Simulation summary

compound & symmetry & method & G-modulus [GPa] & Young modulus [GPa] \\
\hline
UB$_6$O$_{12}$ & R$\bar{3}$, No. 148 & r²SCAN & 21 & 54 \\
pentatungsten trisilicide & P4/nmm, No. 129 & r²SCAN & 170 & 423 \\
Ba$_6$Sc$_2$Te$_3$O$_{18}$ & Immm, No. 71 & r²SCAN & 73 & 182 \\
Ca$_5$Pd$_{24}$Ag$_3$ & Cmm2, No. 35 & r²SCAN & 38 & 103 \\
Mn$_2$Ga$_9$ & P2$_1$/c, No. 14 & r²SCAN & 27 & 72 \\
SrTbIr$_4$ & R$\bar{3}$m, No. 166 & r²SCAN & 53 & 145 \\
Pd$_3$Pb$_3$Bi$_4$ & Cmcm, No. 63 & r²SCAN & 11 & 31 \\
Sc$_3$Hf$_4$NbN$_8$ & P4/mmm, No. 123 & r²SCAN & 177 & 433 \\